Compound & System & Functional & Remark & Harmonic O-H stretch wavenumber [cm-1] & O-H bond length [Å] & Bader charge of H [e] \\
\hline
H interstitial in low-density amorphous InGaZnO4 (4.75 g/cm³) & charge +1, H bonded to an O whose neighbours are Zn at 2.05 Å, In at 2.21 Å, In at 2.37 Å, next O at 2.0 Å from the H & r2SCAN & a learned potential made the glass; this method's wavenumbers just missed their lab check & 3433 & 0.981 & 0.59 \\